Calculated properties

compound & symmetry & case & functional & remark & result \\
\hline
Hf$_{4}$Se$_{5}$S$_{3}$ & Pm, No. 6 & - & rVV10 & - & heat of formation -1.43 eV per atom \\
Sb$_{4}$Se$_{3}$ & R$\bar{3}$m, No. 166 & neutral interstitial H atom, 28-atom cell, Se-rich & HSE06+D3(BJ) & doubtful: it includes the strain energy of another functional's geometry & defect formation energy 0.80 eV \\
FeTa$_{2}$O$_{6}$ & C2/m, No. 12 & neutral O vacancy defect (next to 1 Ta), 36-atom cell & HSE06 & - & calculated HOMO-LUMO energy gap ΔE$_{HL}$ 1.092 eV; net spin magnetisation per cell 14 μB; max. atomic spin moment m$_{s}$ 3.536 μB \\
La$_{3}$Pt$_{2}$Si$_{4}$ & C2/m, No. 12 & neutral La vacancy defect (site 1 of 2), 27-atom cell, from the pure elements & PET-MAD-S 1.6 (machine-learned potential) & - & defect formation energy 4.14 eV \\
Nb5Mn4Ru & P4/mmm & (110) surface, 8.6 Å film & vdW-DF3-opt1 & doubtful & density of electronic states g(E) within roughly 0.2 eV on either side of the Fermi level 0.884 states/eV per atom \\
MnBi$_{2}$GeS$_{6}$ & R3, No. 146 & neutral Bi vacancy defect (site 1 of 2), 30-atom cell & PBEsol & not the ground state; doubtful: the moment doesn't fit the electron count, so bands are partly filled on this k-mesh & calculated HOMO-LUMO energy gap ΔE$_{HL}$ 0.000 eV \\
reidite (ZrSiO$_{4}$) & - & vanadium-on-Si substitution, 1 in 4 & r²SCAN+D3(BJ)-ATM & - & net spin magnetisation per cell 1 μB; max. atomic spin moment m$_{s}$ 0.782 μB \\
CuInSiSe$_{4}$ & I$\bar{4}$, No. 82 & neutral Si vacancy defect, 35-atom cell & r2SCAN & - & average outward displacement of the defect's nearest neighbors -0.486 angstrom; maximum atomic displacement in the host lattice 0.805 angstrom \\
(0001)-oriented Ir$_{2}$In$_{3}$ surface & P$\bar{3}$m1, No. 164 & 16.5 Å film & r²SCAN+SOC & - & calculated VBM–CBM gap 0.00 eV \\
Zr6PdSe2 & - & (10-10) film, about 13 Å thick (on the ordered crystal's own axes), with Sn for the outermost Zr & PBEsol & - & mean nearest-neighbor separation 2.704 angstrom; distance between the outermost atomic planes 11.79 angstrom; separation between a replacement atom and the closest atom in the rest of the thin film 2.857 angstrom \\
CuCoNiS4 & Imma, #74 & Ni_{S}[0] (next to 1 Co, 1 Cu and 2 Ni), 28-atom simulation cell & LDA & - & density of electronic states g(E) within roughly 0.4 eV on either side of the Fermi level 0.505 states/eV per atom \\
Hf$_{2}$Ir$_{2}$Co$_{2}$InGa & P$\bar{4}$m2, No. 115 & Pb-on-In substitution, 1 in 4 & GAM & doubtful: it includes the strain energy of another functional's geometry & substitution energy E$_{sub}$ 1.33 eV \\
Bi$_{4}$As$_{4}$Se$_{8}$Te$_{3}$S & Pm, No. 6 & - & rev-vdW-DF2 & - & cell volume per atom 27.1 Å3/atom \\
D024 ZrPt$_{3}$ & P6$_{3}$/mmc, No. 194 & Hf-on-Zr substitution (site 2 of 2), 1 in 8 & HSE06 & - & density of electronic states g(E) within roughly 0.4 eV on either side of the Fermi level 0.110 states/eV per atom \\
CaLa$_{2}$SnO & P4/mmm, No. 123 & - & r2SCAN & - & density of electronic states g(E) within roughly 0.4 eV on either side of the Fermi level 0.730 states/eV per atom \\
FeBi$_{2}$F$_{8}$ & C2/m, No. 12 & - & PBEsol+DMFT & - & long-time d-shell moment in the paramagnet (maximum over sites) 3.914 μB; max. d-shell μ$_{inst}$ 3.925 μB \\